PBEsol gives Al3NPAs (space group P3m1) an a-axis length of 3.653 Å, a c lattice constant of 9.110 Å, a ρ of 3.167 g/cm³ and a nearest-neighbor distance averaged over all atoms of 2.148 Å.